{"compound": "AlZn3", "space_group": "R-3m, #166", "system": "under biaxial strain of +3% in the (0001) plane, other dimensions fixed", "method": "r2SCAN", "remark": "doubtful", "E_strained − E_unstrained [meV atom⁻¹]": 15.18}
{"compound": "Nb3CrC4", "space_group": "Pm-3m", "system": "+2% biaxial strain in the (001) plane", "method": "PET-OMat-S (machine-learned potential)", "E_strained − E_unstrained [meV atom⁻¹]": 16.06, "avg. in-plane stress (+ = tension) [GPa]": 11.07}
{"compound": "InP", "system": "sheared by +3.6% between the [110] and [001] axes", "method": "WC", "E_strained − E_unstrained [meV atom⁻¹]": 4.460, "τ [GPa]": 1.568}
{"compound": "CdCu2SnTe4", "space_group": "I-42m, #121", "system": "uniaxial strain ∥ [001]: +0.8%", "method": "r2SCAN", "E_strained − E_unstrained [meV atom⁻¹]": 0.210, "σ_uniaxial (tensile > 0) [GPa]": 0.287}
{"compound": "Ca2SSe", "space_group": "R-3m, #166", "system": "-0.75% (0001) biaxial strain", "method": "PBEsol", "E_strained − E_unstrained [meV atom⁻¹]": 0.995, "avg. in-plane stress (+ = tension) [GPa]": -0.814}
{"compound": "Cd3Hg2S5", "space_group": "R3m", "system": "-3% uniaxial strain along [0001], other dimensions held", "method": "r2SCAN", "E_strained − E_unstrained [meV atom⁻¹]": 6.620, "σ_uniaxial (tensile > 0) [GPa]": -2.768}
{"compound": "N2W", "space_group": "P-6m2, #187", "system": "+2.4% (10-10) biaxial strain", "method": "r2SCAN", "E_strained − E_unstrained [meV atom⁻¹]": 29.18, "avg. in-plane stress (+ = tension) [GPa]": 19.71}
{"compound": "PdRuTi4", "space_group": "P4/mmm, #123", "system": "under biaxial strain of -3% in the (001) plane, other dimensions fixed", "method": "HSE06", "E_strained − E_unstrained [meV atom⁻¹]": 37.81, "avg. in-plane stress (+ = tension) [GPa]": -13.95}
{"compound": "PtSSe", "space_group": "R-3m, #166", "system": "sheared by +1.8% between the [1-100] and [0001] axes", "method": "r2SCAN+D3(BJ)", "E_strained − E_unstrained [meV atom⁻¹]": 0.265, "τ [GPa]": 0.219}
{"compound": "YBS3", "space_group": "C2/m", "system": "+2.25% biaxial strain in the (001) plane, other dimensions held", "method": "r2SCAN+D3(BJ)-ATM", "E_strained − E_unstrained [meV atom⁻¹]": 10.91, "avg. in-plane stress (+ = tension) [GPa]": 4.132}
{"compound": "Ag2HgS3SeSn", "space_group": "Cm, #8", "system": "uniaxially strained by +2% along [010], zero transverse strain", "method": "PBEsol", "E_strained − E_unstrained [meV atom⁻¹]": 2.393, "σ_uniaxial (tensile > 0) [GPa]": 1.536}
{"compound": "CuHfNiRh", "space_group": "Pmmm, #47", "system": "-1.6% (001) biaxial strain", "method": "PET-OMat-S (machine-learned potential)", "E_strained − E_unstrained [meV atom⁻¹]": 7.241, "avg. in-plane stress (+ = tension) [GPa]": -5.370}
{"compound": "Y5InN6", "space_group": "P2/m", "system": "+0.8% biaxial strain in the (010) plane", "method": "PET-OMat-S (machine-learned potential)", "E_strained − E_unstrained [meV atom⁻¹]": 1.719, "avg. in-plane stress (+ = tension) [GPa]": 2.440}
{"compound": "AlGaP2", "space_group": "R-3m, #166", "system": "+2% (0001) biaxial strain", "method": "PBEsol", "E_strained − E_unstrained [meV atom⁻¹]": 8.498, "avg. in-plane stress (+ = tension) [GPa]": 3.332}
{"compound": "FeHfInIr", "space_group": "F-43m, #216", "system": "-2.4% (110) biaxial strain", "method": "PET-MAD-S 1.6 (machine-learned potential)", "E_strained − E_unstrained [meV atom⁻¹]": 23.36, "avg. in-plane stress (+ = tension) [GPa]": -10.32}
{"compound": "Mg2O7SrTi2", "space_group": "Imm2, #44", "system": "uniaxial strain ∥ [100]: -3%", "method": "rigid-ion Morse (force field)", "remark": "doubtful", "E_strained − E_unstrained [meV atom⁻¹]": 2.922, "σ_uniaxial (tensile > 0) [GPa]": -2.712}
{"compound": "GePbSe2Sn2Te2", "space_group": "Pm, #6", "system": "under biaxial strain of +1.6% in the (001) plane, other dimensions fixed", "method": "r2SCAN+rVV10", "E_strained − E_unstrained [meV atom⁻¹]": 3.590, "avg. in-plane stress (+ = tension) [GPa]": 1.173}
{"compound": "AgIn3Sb2Te2", "space_group": "P-4m2, #115", "system": "+3% (001) biaxial strain", "method": "BLYP", "E_strained − E_unstrained [meV atom⁻¹]": 8.273, "avg. in-plane stress (+ = tension) [GPa]": 1.105}
{"compound": "BC8 Si", "system": "sheared by +5.4% between the [001] and [110] axes", "method": "LDA", "E_strained − E_unstrained [meV atom⁻¹]": 10.48, "τ [GPa]": 3.278}
{"compound": "Al3GaN2P2", "space_group": "P3m1, #156", "system": "under biaxial strain of +4.5% in the (0001) plane, other dimensions fixed", "method": "vdW-DF2", "E_strained − E_unstrained [meV atom⁻¹]": 41.60, "avg. in-plane stress (+ = tension) [GPa]": 8.213}
{"compound": "As2Ca3P", "space_group": "P-62m, #189", "system": "uniaxial strain ∥ [0001]: -1.5%", "method": "SevenNet-0 (machine-learned potential)", "E_strained − E_unstrained [meV atom⁻¹]": 1.028, "σ_uniaxial (tensile > 0) [GPa]": -0.844}
{"compound": "Al2AsSb", "space_group": "R3m, #160", "system": "uniaxially strained by +1% along [11-20], zero transverse strain", "method": "r2SCAN", "E_strained − E_unstrained [meV atom⁻¹]": 0.948, "σ_uniaxial (tensile > 0) [GPa]": 1.157}
{"compound": "GeSi7", "space_group": "P3m1, #156", "system": "under biaxial strain of -1.5% in the (10-10) plane, other dimensions fixed", "method": "Tersoff (force field)", "E_strained − E_unstrained [meV atom⁻¹]": 6.705, "avg. in-plane stress (+ = tension) [GPa]": -3.638}
{"compound": "Cd3Hg2SeTe4", "space_group": "R3m", "system": "-2.4% biaxial strain in the (10-10) plane, other dimensions held", "method": "PBEsol", "E_strained − E_unstrained [meV atom⁻¹]": 12.14, "avg. in-plane stress (+ = tension) [GPa]": -2.580}
{"compound": "2H-CSi", "space_group": "P6_3mc, #186", "system": "sheared by +2.4% between the [11-20] and [1-100] axes", "method": "PBEsol", "E_strained − E_unstrained [meV atom⁻¹]": 3.653, "τ [GPa]": 4.717}
{"compound": "PSc4Se3", "space_group": "Pm-3m, #221", "system": "+2% (111) biaxial strain", "method": "HSE03", "E_strained − E_unstrained [meV atom⁻¹]": 7.057, "avg. in-plane stress (+ = tension) [GPa]": 2.844}
{"compound": "rock-salt PbTe", "space_group": "Fm-3m", "system": "+2.25% uniaxial strain along [110]", "method": "PET-OMat-S (machine-learned potential)", "E_strained − E_unstrained [meV atom⁻¹]": 1.832, "σ_uniaxial (tensile > 0) [GPa]": 0.732}
{"compound": "S3Te2Zn5", "space_group": "C2, #5", "system": "uniaxial strain ∥ [010]: +3%", "method": "PBEsol", "E_strained − E_unstrained [meV atom⁻¹]": 3.295, "σ_uniaxial (tensile > 0) [GPa]": 1.630}
{"compound": "AuPS2", "space_group": "Pm, #6", "system": "-1% (100) biaxial strain", "method": "vdW-DF2", "E_strained − E_unstrained [meV atom⁻¹]": 1.695, "avg. in-plane stress (+ = tension) [GPa]": -1.037}
{"compound": "Hf2Ti2SSe7", "space_group": "P3m1", "system": "-1% biaxial strain in the (0001) plane", "method": "HSE06+D3(BJ)", "E_strained − E_unstrained [meV atom⁻¹]": 2.265, "avg. in-plane stress (+ = tension) [GPa]": -1.620}
{"compound": "Br3ClCsInRb2", "space_group": "Pm, #6", "system": "+0.8% (001) biaxial strain", "method": "SevenNet-l3i5 (machine-learned potential)", "E_strained − E_unstrained [meV atom⁻¹]": 0.177, "avg. in-plane stress (+ = tension) [GPa]": 0.078}
{"compound": "Ba2In2O5", "space_group": "Ima2", "system": "-1% biaxial strain in the (001) plane", "method": "MS-B86bl", "E_strained − E_unstrained [meV atom⁻¹]": 2.176, "avg. in-plane stress (+ = tension) [GPa]": -1.731}